When tricarbonyl(trimethylenemethane)ruthenium adsorbed on a full inhibitor layer of butyltrihydroxysilane (bound by Si(nBu)(OH)3 + H* → SiC4H11O2* + H2O; 2.8 per nm²) on amorphous SiO₂ with 4.1 OH/nm² (1.45 nm² of surface per supercell) is calculated with transition-state theory on r²SCAN+rVV10 (remark: not checked against measurements; one patch of a glass that a learned potential made; the slab has a lower form; with estimated vibrations), the Arrhenius activation energy of molecular desorption (250 °C) is 0.57 eV, the log10 of the prefactor of molecular desorption in s⁻¹ (250 °C) is 17.6, the log10 of the rate constant of molecular desorption in s⁻¹ (150 °C) is 10.7, the log10 of the rate constant of molecular desorption in s⁻¹ (250 °C) is 12.1 and the log10 of the rate constant of molecular desorption in s⁻¹ (350 °C) is 12.9.